First-principles data

formula  symmetry  case  experimental value  functional  remark  result
Ru interstitial inside the layer of free-standing monolayer 2H-WS$_2$  -  -  -  HSE  the same atoms are lower as another defect; its charges may be different centres; such values missed their lab check  ε(1+/0) − E$_v$ 0.47 eV; E$_c$ − ε(1+/0) 1.90 eV; charge-state transition energy E(+1/0) on the absolute vacuum scale -5.65 eV; ε(0/1-) − E$_v$ 2.52 eV; E$_c$ − ε(0/1-) -0.16 eV; charge-state transition energy E(0/-1) on the absolute vacuum scale -3.59 eV
Si  -  defect pair of interstitial Ni and In on a lattice site (Ni$_\text{i}$–In$_\text{Si}$), net spin 1 μB at charge 0 and 0 μB at charge -1, in a metastable form at charge -1  -  HISS  this method missed its lab check  ε(0/1-) − E$_v$ 1.04 eV; E$_c$ − ε(0/1-) 0.38 eV
alpha-As$_2$Se$_3$  -  Bi substituting for Se (Bi$_\text{Se}$), on the 4e site with 2 As neighbours at a mean 2.45 Å  -  r²SCAN+rVV10 with HSE06 band edges  spin-orbit coupling matters here, and is left out; this method missed its lab check  ε(1+/0) − E$_v$ 0.59 eV; E$_c$ − ε(1+/0) 1.41 eV; ε(0/1-) − E$_v$ 1.10 eV; E$_c$ − ε(0/1-) 0.90 eV
GaAl3P4  P-43m  interstitial B, an ordered alloy  -  G0W0@r²SCAN + r²SCAN relaxation energies  a lower state may be missing; an unsure finite-size correction; not converged with the cell's size; not checked against measurements  ε(3+/1+) − E$_v$ 0.49 eV
cristobalite-like GeSe$_2$  I-42d  I substituting for Se (I$_\text{Se}$)  -  G0W0@r²SCAN + r²SCAN+rVV10 relaxation energies  not converged with the cell's size; not checked against measurements  ε(1+/1-) − E$_v$ 1.61 eV
cubic ordered ZnSe0.25S0.75  P-43m, cubic  boron substitutional on zinc, alloy with ordered site occupancies  -  G0W0@r²SCAN + r²SCAN relaxation energies  the host's gap may be too narrow; not converged with the cell's size; not checked against measurements  ε(1+/1-) − E$_v$ 3.19 eV
Si$_2$ON$_2$  Cmc2$_1$  Mo substituting for Si (Mo$_\text{Si}$)  -  r²SCAN with HSE06 band edges  less sure for a partly filled d or f shell; an unsure finite-size correction; a charge may not be stable; the host's gap may be too narrow  ε(3-/4-) − E$_v$ 5.82 eV; E$_c$ − ε(3-/4-) 0.79 eV
sapphire (Al$_2$O$_3$)  -  Pb substituting for Al (Pb$_\text{Al}$), net spin 0 μB at charge +1 and 1 μB at charge 0  -  HSE  -  ε(1+/0) − E$_v$ 4.16 eV; E$_c$ − ε(1+/0) 3.96 eV
ordered In$_{0.25}$Al$_{0.75}$P  P-43m  C substituting for In (C$_\text{In}$), an ordered alloy  -  r²SCAN with HSE06 band edges  a charge may not be stable; the host's gap may be too narrow; this method missed its lab check  ε(1+/0) − E$_v$ 1.59 eV; E$_c$ − ε(1+/0) 0.81 eV; ε(0/1-) − E$_v$ 1.80 eV; E$_c$ − ε(0/1-) 0.60 eV
4H-SiC  -  defect pair of a vacant C site and Si on the C site (Va$_\text{C}$–Si$_\text{C}$), in its lowest form at each charge  -  r²SCAN  its two charges lie on unlike sites or axes; not checked against measurements  ε(1+/0) − E$_v$ 1.08 eV; pressure coefficient of the energy separation from the VBM up to the (+1/0) level -4 meV/GPa; shift per unit pressure of the (+1/0) trap depth measured from the conduction band edge, E$_C$ − E$_T$ 6 meV/GPa
YAG (Y3Al5O12)  Ia-3d  Sr on Al's site, on the 16a site with 6 O neighbours at a mean 1.92 Å  -  DD-RSH-CAM  the host's gap may be too wide; this method missed its lab check  ε(1+/1-) − E$_v$ 2.08 eV; E$_c$ − ε(1+/1-) 6.00 eV
GaN  -  defect pair of Zn substituting for Ga and Cd substituting for Ga (Zn$_\text{Ga}$–Cd$_\text{Ga}$), net spin 1 μB at charge -1 and 0 μB at charge -2, in a metastable form at charge -2  -  HSE  the pair isn't bound at some charges  ε(1-/2-) − E$_v$ 1.26 eV; E$_c$ − ε(1-/2-) 1.95 eV
InP  -  defect pair of P on the In site and Be substituting for In (P$_\text{In}$–Be$_\text{In}$), in its lowest form at each charge  -  r²SCAN  -  ε(0/1-) − E$_v$ 1.03 eV; pressure coefficient of the energy separation from the VBM up to the (0/-1) level 18 meV/GPa; shift per unit pressure of the (0/-1) trap depth measured from the conduction band edge, E$_C$ − E$_T$ 67 meV/GPa
ordered Mg$_{0.25}$Zn$_{0.75}$Se  P-43m  interstitial H (H$_\text{i}$), an ordered alloy  -  HSE  a lower state may be missing; the host's gap may be too narrow  ε(1+/1-) − E$_v$ 1.80 eV; E$_c$ − ε(1+/1-) 0.84 eV
α-MoO$_3$  -  Se substituting for O (Se$_\text{O}$), on the 4c site with 1 Mo neighbours at a mean 1.67 Å  -  r²SCAN+rVV10 with HSE06 band edges  the host's gap is unsure  ε(4+/2+) − E$_v$ 1.63 eV; E$_c$ − ε(4+/2+) 1.62 eV; ε(2+/0) − E$_v$ 2.04 eV; E$_c$ − ε(2+/0) 1.21 eV
AlN  -  defect pair of Y substituting for Al and C substituting for N (Y$_\text{Al}$–C$_\text{N}$), in its lowest form at each charge  -  HSE  the pair may not be bound; not checked against measurements  ε(0/1-) − E$_v$ 2.46 eV; pressure coefficient of the energy separation from the VBM up to the (0/-1) level 5 meV/GPa; shift per unit pressure of the (0/-1) trap depth measured from the conduction band edge, E$_C$ − E$_T$ 39 meV/GPa
GaAs  -  Cr substituting for Ga (Cr$_\text{Ga}$), in its lowest form at each charge  GaAs (F-43m): defect level above the valence band = 0.5 eV (for Cr, hole trap, donor-like, Cr3+/Cr4+ level of isolated Cr on Ga site, approximate, photocapacitance and DLTS)  HSE  -  ε(1+/0) − E$_v$ 0.11 eV; pressure coefficient of the energy separation from the VBM up to the (+1/0) level -2 meV/GPa; shift per unit pressure of the (+1/0) trap depth measured from the conduction band edge, E$_C$ − E$_T$ 119 meV/GPa
wurtzite ZnO  P63mc  Pb on Zn's site, net spin 0 μB at charge +2 and 1 μB at charge +1  -  HISS  this method missed its lab check  ε(2+/1+) − E$_v$ 1.65 eV; E$_c$ − ε(2+/1+) 1.81 eV
monoclinic HfO2  P21/c  C on O's site next to Sn on Hf's site, on the O site with 3 Hf neighbours at a mean 2.08 Å, net spin 0 μB at charge +2 and 1 μB at charge +1, in a metastable form at charge +1  -  HISS  it has rearranged away from the named sites; one charge is never the lowest (negative U); this method missed its lab check  ε(2+/1+) − E$_v$ 5.42 eV; E$_c$ − ε(2+/1+) 1.16 eV
zircon-type HfSiO$_4$  -  Pt substituting for Hf (Pt$_\text{Hf}$)  -  G0W0@r²SCAN + r²SCAN relaxation energies  spin-orbit coupling matters here, and is left out; less sure for a partly filled d or f shell; an unsure finite-size correction; the host's gap may be too narrow; not converged with the cell's size; not checked against measurements  ε(2-/4-) − E$_v$ 5.84 eV
rhombohedral BaTiO$_3$  R3m  Na substituting for Ba (Na$_\text{Ba}$)  -  HSE  the host's gap is unsure; not checked against measurements  ε(1+/1-) − E$_v$ 0.84 eV; E$_c$ − ε(1+/1-) 3.32 eV
ordered Hf$_{0.5}$Zr$_{0.5}$O$_2$  Cmmm  Cd substituting for Zr (Cd$_\text{Zr}$)  -  DD-RSH-CAM  -  ε(1-/2-) − E$_v$ 1.65 eV; E$_c$ − ε(1-/2-) 4.87 eV
2% biaxially compression-strained free-standing 2H-MoS$_2$ monolayer carrying a single F adatom  -  -  -  r²SCAN+rVV10 with spin–orbit coupling  such values missed their lab check  ε(1+/0) − E$_v$ 0.43 eV; E$_c$ − ε(1+/0) 1.49 eV; charge-state transition energy E(+1/0) on the absolute vacuum scale -5.60 eV; ε(0/1-) − E$_v$ 1.05 eV; E$_c$ − ε(0/1-) 0.87 eV; charge-state transition energy E(0/-1) on the absolute vacuum scale -4.98 eV
InGaZnO4  P2/m  Al on Zn's site next to a vacancy of Ga, with its cations ordered, net spin 1 μB at charge -1 and 0 μB at charge -2  -  HISS  one charge is never the lowest (negative U); the same atoms are lower as another defect; this method missed its lab check  ε(1-/2-) − E$_v$ 1.99 eV; E$_c$ − ε(1-/2-) 2.05 eV
hexagonal La2O3  P-3m1  vanadium (V, which isn't a vacancy) on La's site, net spin 0 μB at charge +2 and 1 μB at charge +1  -  HISS  this method missed its lab check  ε(2+/1+) − E$_v$ 2.55 eV; E$_c$ − ε(2+/1+) 3.35 eV
β-Si$_3$N$_4$  -  defect pair of interstitial H and Si on the N site (H$_\text{i}$–Si$_\text{N}$), on the N site with 3 Si neighbours at a mean 1.74 Å, net spin 0 μB at charge +2 and 1 μB at charge +1, in a metastable form at charge +2  -  HSE  one charge is never the lowest (negative U); the pair isn't bound at some charges  ε(2+/1+) − E$_v$ 1.51 eV; E$_c$ − ε(2+/1+) 4.25 eV
rutile TiO$_2$  -  Cu substituting for Ti (Cu$_\text{Ti}$), net spin 2 μB at charge -1 and 1 μB at charge -2  -  HSE  depends on the cell's size  ε(1-/2-) − E$_v$ 0.89 eV; E$_c$ − ε(1-/2-) 2.53 eV
Bi$_3$SbTe$_6$  R-3m  interstitial C (C$_\text{i}$), an ordered alloy  -  r²SCAN+rVV10 with HSE06 band edges  a lower state may be missing; spin-orbit coupling matters here, and is left out; a charge may not be stable; this method missed its lab check  ε(4+/1+) − E$_v$ 0.14 eV; E$_c$ − ε(4+/1+) 0.55 eV
Si$_2$CN$_4$  Aea2  La substituting for C (La$_\text{C}$)  -  DD-RSH-CAM  less sure for a partly filled d or f shell; this method missed its lab check  ε(3+/1+) − E$_v$ 2.34 eV; E$_c$ − ε(3+/1+) 5.12 eV; ε(1+/0) − E$_v$ 3.00 eV; E$_c$ − ε(1+/0) 4.46 eV; ε(0/1-) − E$_v$ 3.68 eV; E$_c$ − ε(0/1-) 3.77 eV
Cu$_2$O  Pn-3m  Cl substituting for O (Cl$_\text{O}$), net spin 1 μB at charge 0 and 0 μB at charge -1, in a metastable form at charge -1  -  HSE  it has rearranged away from the named sites; one charge is never the lowest (negative U)  ε(0/1-) − E$_v$ 1.45 eV; E$_c$ − ε(0/1-) 0.58 eV
ordered In$_{0.5}$Al$_{0.5}$P  P-4m2  interstitial Mo (Mo$_\text{i}$)  -  DD-RSH-CAM  a lower state may be missing; less sure for a partly filled d or f shell; a charge may not be stable; this method missed its lab check  ε(3+/2+) − E$_v$ 0.21 eV; E$_c$ − ε(3+/2+) 2.16 eV
ordered Ga$_{0.875}$Al$_{0.125}$As  F-43m  Ba substituting for Ga (Ba$_\text{Ga}$), an ordered alloy, on the 24g site with 4 As neighbours at a mean 2.46 Å  -  HSE  spin-orbit coupling matters here, and is left out; not checked against measurements  ε(0/1-) − E$_v$ 0.67 eV; E$_c$ − ε(0/1-) 0.81 eV